When Li$_{3}$SbTe$_{4}$ (I-42m) is calculated with HSE06 hybrid DFT, the calculated band gap is 1.54 eV.
We ran DFT (PBEsol) on HfFeIrIn (F-43m) (-2.4% biaxial strain in the (110) plane) and found that its lowest optical-branch frequency at the BZ center (negative for an imaginary mode) is 159.9 1/cm.
When In3SbSeS (Cmcm) is calculated with DFT (PBEsol), the average volume per atom is 24.7 Å³/atom.
When AlSc$_{2}$In$_{3}$N$_{6}$ (P3m1) is calculated with PET-OMat-S (machine-learned potential), the enthalpy of formation is -0.66 eV per atom.
We ran HSE06 hybrid DFT on Y$_{5}$C (C2/m) and found that its average volume per atom is 28.4 Å³/atom.
When LaScNi$_{2}$Ga$_{2}$ (P-3m1) (on the lattice of LaScNi2Sn2) is calculated with DFT-LDA (remark: doubtful: a control may not isolate what it is meant to, or may not be quite as described), the electronic DOS in a window of about ±0.2 eV centered on the Fermi energy is 0.874 states/eV per atom.
When In$_{3}$GaSe$_{3}$S (R3m) is calculated with r2SCAN+rVV10, the calculated band gap is 0.88 eV.
We ran DFT (PBEsol) on ordered Sc$_{0.5}$In$_{0.5}$N (P-4m2) (remark: without LO-TO splitting) and found that its highest-frequency Γ mode without LO–TO splitting is 589 1/cm.
We ran DFT (PBEsol) on KLi$_{2}$F$_{3}$ (Immm) (-0.8% biaxial strain in the (010) plane) and found that its calculated minimum vertical band gap is 7.239 eV.
When L12-ordered Pt$_{3}$Ni (+6.75% shear strain between [110] and [001]) is calculated with MACE-MPA-0 (machine-learned potential), the strain energy is 19.89 meV atom⁻¹ and the shear stress τ is 6.462 GPa.
We ran r2SCAN+D3(BJ) on ZrBr4 (P2/c) and found that its enthalpy of formation is -1.82 eV per atom. Experimentally, ZrBr4 (cubic, Pa-3) has a formation enthalpy of -760.7 kJ/mol (298 K).
We ran HSE06 hybrid DFT on CuAlO2 (Pna21) and found that its calculated band gap is 1.91 eV.
We ran DFT (PBEsol) on Ca$_{2}$PdCuN$_{2}$ (Pmmm) (remark: doubtful: it relaxed to a cell whose proportions differ from the given one's by over 8%) and found that its bulk resistivity at room temperature is 6.7 μΩ·cm.
When lithium auride (LiAu) (P4/nmm) (4 + 4 superlattice) is calculated with DFT (PBEsol), the average volume per atom is 17.1 Å³/atom.
We ran r2SCAN meta-GGA on corundum-type vanadium(III) oxide (remark: doubtful: the result may have an error that comes from the set-up or the analysis) and found that its highest zone-center phonon frequency of the computed cell is 570.0 1/cm.
When vanadium digermanide (VGe$_{2}$) (I4/mmm) is calculated with LDA (VWN), the calculated band gap is 0.00 eV.
When CdPt5Sb (P4/mmm) is calculated with r2SCAN+D3(BJ)-ATM, the electronic DOS in a window of about ±0.2 eV centered on the Fermi energy is 0.387 states/eV per atom.
When TiCoAl (I4mm) (-0.5% uniaxial strain along [001]) is calculated with MS1, the calculated band gap is 0.00 eV.
When ordered GeS$_{0.5}$Te$_{0.5}$ (Cm) is calculated with DFT (PBEsol) (remark: without LO-TO splitting), the highest-frequency Γ mode without LO–TO splitting is 207 1/cm.
We ran DFT (PBEsol) on Mg2GaSi (Amm2) (-1.5% uniaxial strain along [100]) (remark: without LO-TO splitting) and found that its highest-frequency Γ mode without LO–TO splitting is 338 1/cm.
We ran revTPSS on TiTa3Nb2C6 (P3m1) and found that its average volume per atom is 11.0 Å³/atom.
We ran DFT (PBEsol) on rutile-type iridium dioxide (-1.2% biaxial strain in the (110) plane) and found that its λ$_{ep}$ is 0.156 and its electronic MFP λ$_{e}$ (T = 300 K) is 16.67 nm.
When Ca$_{2}$LiO$_{2}$Br (R-3m) is calculated with r2SCAN meta-GGA (remark: without LO-TO splitting), the highest-frequency Γ mode without LO–TO splitting is 808 1/cm.
When ordered MgBr$_{0.5}$I$_{1.5}$ (Pm) is calculated with HSE06+D3, the average volume per atom is 33.5 Å³/atom.